Calculated properties

At the PBE0-D3(BJ) level, the gas-phase reaction Te(SiMe3)Cl → TeCl + SiMe3 shows a r(Te-Si), leaving ligand, reactant geometry of 2.529 Å, a total Mayer-Wiberg bond order to the leaving ligand of 0.91, a relaxed force constant of the breaking bond of 144 N/m, a Bader charge of the leaving ligand in the reactant of 0.57 e and an electronic dissociation energy to unrelaxed fragments of 305 kJ/mol. According to PBE0-D3(BJ), the gas-phase reaction TeH(SiMe3) → TeH + SiMe3 has a r(Te-Si), leaving ligand, reactant geometry of 2.519 Å, a total Mayer-Wiberg bond order to the leaving ligand of 0.95, a relaxed force constant of the breaking bond of 152 N/m, a Bader charge of the leaving ligand in the reactant of 0.53 e and an electronic dissociation energy to unrelaxed fragments of 311 kJ/mol.